We ran DFT-r2SCAN on interstitial O in wurtzite GaN in P63mc (charge -2, C3v symmetry, local vibrational mode: the highest of 3 found about its light atoms, degenerate) and found that its normalized kinetic energy distribution (KED) weight in the mode for a neighboring N atom 2.36 Å away from the defect's O is 0.79 and its mode kinetic energy fraction on the defect O is 0.13.